the gas-phase reaction GeCl(OH)3 → GeCl(OH)2 + OH
functional: PBE0-D3(BJ)
Ge-O bond length to the leaving ligand in the reactant: 1.742 Å
total Mayer-Wiberg bond order to the leaving ligand: 0.82
relaxed force constant of the bond that breaks: 433 N/m
q_Bader(leaving ligand) in the reactant: -0.60 e
electronic dissociation energy with fragments kept at their geometries in the reactant: 432 kJ/mol

gas-phase reaction Ge(NMe2)3(OH) → Ge(NMe2)3 + OH
functional: PBE0-D3(BJ)
Ge-O bond length to the leaving ligand in the reactant: 1.780 Å
total Mayer-Wiberg bond order to the leaving ligand: 0.76
relaxed force constant of the bond that breaks: 365 N/m
q_Bader(leaving ligand) in the reactant: -0.65 e
electronic dissociation energy with fragments kept at their geometries in the reactant: 446 kJ/mol

gas-phase reaction Ge(OtBu)2 → Ge(OtBu) + OtBu
functional: PBE0-D3(BJ)
Ge-O bond length to the leaving ligand in the reactant: 1.800 Å
total Mayer-Wiberg bond order to the leaving ligand: 0.88
relaxed force constant of the bond that breaks: 309 N/m
q_Bader(leaving ligand) in the reactant: -0.64 e
electronic dissociation energy with fragments kept at their geometries in the reactant: 386 kJ/mol

gas-phase reaction GeMe(OMe)3 → GeMe(OMe)2 + OMe
functional: PBE0-D3(BJ)
Ge-O bond length to the leaving ligand in the reactant: 1.771 Å
total Mayer-Wiberg bond order to the leaving ligand: 0.75
relaxed force constant of the bond that breaks: 373 N/m
q_Bader(leaving ligand) in the reactant: -0.65 e
electronic dissociation energy with fragments kept at their geometries in the reactant: 391 kJ/mol